Ti3Mo5N8 [Pmm2], uniaxial strain ε = -1.5% along [001] by revPBE => electronic DOS in a window of about ±0.4 eV centered on the Fermi energy 0.319 states/eV per atom
Pt4CuAl10 [I4/mmm], uniaxial strain ε = -2.4% along [110] by DFT (LDA) => electronic DOS in a window of about ±0.4 eV centered on the Fermi energy 0.365 states/eV per atom
Ti2PtNiSi2 [Pmn21] by BLYP => electronic DOS in a window of about ±0.4 eV centered on the Fermi energy 0.562 states/eV per atom
LiAg2Sn [Pm-3m] by PBE+D3 (remark: doubtful) => electronic DOS in a window of about ±0.4 eV centered on the Fermi energy 0.213 states/eV per atom